First-principles data

GGA-PBEsol predicts that NaCl-type PuSb(001) surface (d_slab = 15.4 Å) has a work function of 4.1 eV.
GGA-PBEsol predicts that F1 O3 Sc1 Sr2(100) surface (P4/nmm, No. 129) (d_slab = 10.1 Å) has a specific surface energy of 0.8 J m⁻².
MS0 gives As1 Ba1 Cd1 Mg1 P1 (Cmc21, No. 36) a directional harmonic mean hole mass ⟨1/mh*⟩⁻¹ of 0.306 m₀.
r²SCAN gives In2Al2AsSb3 (P3m1) a lattice constant a of 4.411 Å and a lattice constant c of 14.52 Å.
HSE12+SOC gives In3 Sc1 Zr2(100) surface (Cmmm, No. 65) (d_slab = 8.8 Å) a density of electronic states g(E) within roughly 0.2 eV on either side of the Fermi level of 0.572 states/eV per atom.
HSE predicts that Cu2 Hf1 S3(110) surface (C2/m, No. 12) (d_slab = 7.2 Å) has a theoretical bandgap energy of 2.1 eV.
rMS-RPBEl predicts that Nb2 Ni1 S4 Te2 (C2/m, No. 12) has a density of electronic states g(E) within roughly 0.4 eV on either side of the Fermi level of 0.235 states/eV per atom.
MACE-MPA-0+D3(BJ) (machine-learned potential) predicts that La replacing Hf (LaHf) in CdI2-type HfSe2 (1/9 substitution) has a substitution energy E_sub of 0.2 eV.